DFT results

r²SCAN gives CaTiIr₂ [P4/mmm] an ab-plane electron-phonon resistivity at 300 K of 5.567 μΩ cm, a c-axis electron-phonon resistivity at 300 K of 4.523 μΩ cm, a total EPC strength λ of 0.130 and an electronic MFP λe (T = 300 K) of 27.41 nm. r²SCAN predicts that Sc4Zn3Ga [R-3m] has an ab-plane electron-phonon resistivity at 300 K of 26.07 μΩ cm, a c-axis electron-phonon resistivity at 300 K of 26.38 μΩ cm, a total EPC strength λ of 0.257 and an electronic MFP λe (T = 300 K) of 6.049 nm.